Simulation summary

formula; symmetry; case; functional; remark; result
RhSn2; Fm-3m; -; PET-OMAD-S (machine-learned potential); -; "speed of sound (longitudinal, polycrystalline) 3.993 km/s; polycrystalline shear wave velocity 1.875 km/s; Θ_D (elastic) 227.8 K"
Z-phase CrNTa; P4/nmm, no. 129; (100)-plane biaxial strain: -0.5%; HSE; without LO-TO splitting; highest Γ-point phonon frequency 617 cm-1
MoV3; P4/mmm, no. 123; -; GGA-PBEsol; doubtful; "G_H 33.28 GPa; Hill-averaged Young's modulus 95.02 GPa; ν_H 0.427; speed of sound (longitudinal, polycrystalline) 5.856 km/s; polycrystalline shear wave velocity 2.086 km/s; Θ_D (elastic) 296.3 K"
ordered Mg0.75Cd0.25O; P-6m2, no. 187; -; SevenNet-l3i5 (machine-learned potential); -; enthalpy of formation -2.16 eV atom⁻¹
ordered GaP0.75Sb0.25; I-42m, no. 121; -; PET-OMat-S (machine-learned potential); -; cell volume per atom 22.9 A^3/atom
Br3ClF4Rb2Sc2; I4mm, no. 107; (001)-plane biaxial strain: -4.5%; r²SCAN; -; "a 5.488 Å; c 18.45 Å; theoretical density 3.656 g cm⁻³; average nearest-neighbor distance 2.408 Å; min. Sc–1NN distance 1.942 Å; longest center-to-vertex distance in the Sc coordination polyhedron 1.943 Å"
Al2B6Sc; P6/mmm, no. 191; -; TM; -; enthalpy of formation -0.37 eV atom⁻¹
MgCu2GeO4; I-4; -; HISS; -; cell volume per atom 11.8 A^3/atom
Ge2Ir; Pnnm, no. 58; -; r²SCAN; -; enthalpy of formation -0.23 eV atom⁻¹
LaPt3Rh2; Cmmm, no. 65; -; MACE-MPA-0 (machine-learned potential); -; "G_H 72.81 GPa; Hill-averaged Young's modulus 192.6 GPa; ν_H 0.322; speed of sound (longitudinal, polycrystalline) 4.488 km/s; polycrystalline shear wave velocity 2.298 km/s; Θ_D (elastic) 288.9 K"
PtTiW2; Ama2, no. 40; -; GGA-PBEsol; -; wavenumber of the lowest-lying optical phonon at the Brillouin zone centre (negative if imaginary) 67.25 cm-1
Cu5Sn; C2/m, no. 12; -; HSE; -; density of states within about 0.2 eV of the Fermi energy 0.211 states/eV per atom